Formula	Space group	Case	Theory	Remark	Result
Fe$_4$NiAl$_5$(110) surface	P4/mmm	6.1 Å slab	HSE06	doubtful	spin polarization P close to the Fermi level 18.31 %
USiS	P4/nmm	neutral V$_{\mathrm{S}}$, supercell of 24 atoms	HSE06	-	density of electronic states g(E) within roughly 0.4 eV on either side of the Fermi level 0.353 states/eV per atom; spin polarization P close to the Fermi level 31.99 %; total magnetic moment per cell 18.48 μB; maximum local spin moment 1.945 μB
Co$_3$Ni$_2$Si$_{10}$	I4/mmm	Zn$_{\mathrm{Si}}$ (site 1 of 3), Zn doping level: 10%	SOGGA	-	density of electronic states g(E) within roughly 0.4 eV on either side of the Fermi level 0.345 states/eV per atom
MnAu2Ga	Fm-3m	neutral Ga vacancy, 32-atom cell, from the pure elements	r2SCAN+rVV10	-	defect formation enthalpy ΔH$_f$ 0.84 eV
LaPtPdGa$_2$	P4/nmm	-	r2SCAN+SOC	-	density of electronic states g(E) within roughly 0.2 eV on either side of the Fermi level 0.629 states/eV per atom
BaAlSiF	P4/nmm	neutral Si vacancy, 32-atom cell, from the pure elements	PBEsol	doubtful	defect formation enthalpy ΔH$_f$ 1.28 eV
Pb3O4	P42/mbc	Cu substituting for Pb (3-fold site), 1 in 12	MVS	-	total magnetic moment per cell 1 μB; maximum local spin moment 0.591 μB
Fe$_2$GeO$_5$(001) surface	Cmcm	9.4 Å slab	HSE12	-	net magnetic moment μ 1.00 Bohr magnetons per atom
TlCO2H	-	film, in (001) orientation,, ca. 9 Å thick, outermost oxygen exchanged for selenium	MS0	-	valence band maximum below the vacuum level 5.81 eV
BaSr$_2$InO	P4/mmm	neutral V$_{\mathrm{O}}$, 30-atom supercell, referenced to the pure elements	MACE-MPA-0 (machine-learned potential)	-	defect formation enthalpy ΔH$_f$ 5.91 eV
SrMgHfZrSb$_4$	P$\bar{1}$	-	PBEsol	-	ΔH$_f$ -0.56 eV/atom
TlPbBr$_3$(110) surface	Cmcm	12.4 Å slab	PBEsol	-	EA 3.58 eV
Ti2MoGe2Si4	-	(001) film, about 13 Å thick (on the ordered crystal's own axes)	HSE06	-	density of electronic states g(E) within roughly 0.2 eV on either side of the Fermi level 0.500 states/eV per atom
Mn3Ga2Al	Cmmm	(100) surface, 3.8 Å film	PBEsol	-	density of electronic states g(E) within roughly 0.2 eV on either side of the Fermi level 1.262 states/eV per atom; spin polarization P close to the Fermi level -57.95 %; maximum local spin moment 3.124 μB
ReSi$_5$N$_8$	P1	middle dopant–dopant configuration	PBEsol	doubtful: the reference from which the result counts may be unsound	pair binding energy (negative = bound) -1.136 eV
CoSi$_4$	P3$_1$21	Ni$_{\mathrm{Co}}$, 1 of 6 replaced	vdW-DF-cx	-	density of electronic states g(E) within roughly 0.4 eV on either side of the Fermi level 0.242 states/eV per atom
thortveitite-type Sc$_2$Ge$_2$O$_7$	-	-	SCAN	-	calculated largest E$_g$ near the Fermi energy 5.005 eV; calculated energy separation between the highest filled and lowest empty states 5.005 eV
Zr$_6$AlN(11$\bar{2}$0) surface	R$\bar{3}$	12.6 Å slab	N12	doubtful: it includes the strain energy of another functional's geometry	surface energy γ 1.96 J/m2
Co3Ga2	P4/mmm	-	r²SCAN	doubtful	ΔH$_f$ -0.15 eV/atom
Re$_3$CdGe$_2$	P6/mmm	-	r²SCAN	-	mean atomic volume 17.9 Å³ per atom
BaNiAuP	P4/nmm	(101) surface, 7.3 Å film	GAM	doubtful	density of electronic states g(E) within roughly 0.2 eV on either side of the Fermi level 0.738 states/eV per atom
Cu2Sb3	R-3c	(10-11) surface, 5.6 Å film	HSE06	doubtful: it includes the strain energy of another functional's geometry	surface energy γ 0.32 J/m2
Sc$_3$RuPt$_2$(110) surface	P4/mmm	4.6 Å slab	optPBE-vdW	-	calculated E$_g$ 0.00 eV
BaSn$_2$Te$_3$	C2/c	-	TPSS	doubtful	directionally averaged hole effective mass (harmonic mean) 0.328 m0
Sc$_6$Ir$_5$	Immm	-	r²SCAN	-	density of electronic states g(E) within roughly 0.4 eV on either side of the Fermi level 0.404 states/eV per atom; G$_H$ 66.25 GPa; Hill Young's modulus E$_H$ 173.1 GPa; Poisson's ratio (Voigt–Reuss–Hill average) 0.306; longitudinal sound velocity v$_l$ (polycrystalline) 4.774 km s⁻¹; polycrystalline transverse sound velocity 2.523 km s⁻¹
Lu2MoO6	I-42m	(101) surface, 7.7 Å film	HISS	-	calculated E$_g$ 5.62 eV
ScGaAl$_6$N$_8$	Pm	-	mTASK	-	calculated largest E$_g$ near the Fermi energy 5.197 eV; calculated energy separation between the highest filled and lowest empty states 5.197 eV
Hg2Zn3S5	Imm2	(100) surface, 7.8 Å film	r2SCAN+rVV10	-	valence band maximum below the vacuum level 6.15 eV
Hf$_2$Ta$_2$C$_3$	R3m	-	PET-OMAD-S (machine-learned potential)	without LO-TO splitting	highest Γ-point phonon frequency 676 1/cm
GdNiAl	P$\bar{6}$2m	-	r²SCAN	-	frequency of the lowest Γ-point optical mode (negative values denote imaginary frequencies) 93.57 1/cm
MgSc$_2$Fe	P4/mmm	-	HSEsol	-	density of electronic states g(E) within roughly 0.2 eV on either side of the Fermi level 0.164 states/eV per atom
Ba$_3$Ti$_2$MoO$_9$	P$\bar{3}$m1	neutral V$_{\mathrm{Ti}}$, supercell of 30 atoms	r²SCAN	-	density of electronic states g(E) within roughly 0.4 eV on either side of the Fermi level 0.000 states/eV per atom